According to r2SCAN with a full core hole, an O atom (neighbours Ga at 1.84 Å (which has 4 O), Ga at 1.84 Å (4 O), In at 2.18 Å (5 O)) in amorphous InGaZnO4 of low density (4.75 g/cm³) (defect-free, quenched sample 2, 1 eV broadening, energy scale calibrated to ZnO's measured peak) (remark: not checked against measurements; a learned potential made the glass) has an oxygen K-shell absorption cross-section σ at the spectrum's only peak of 0.98 Mb.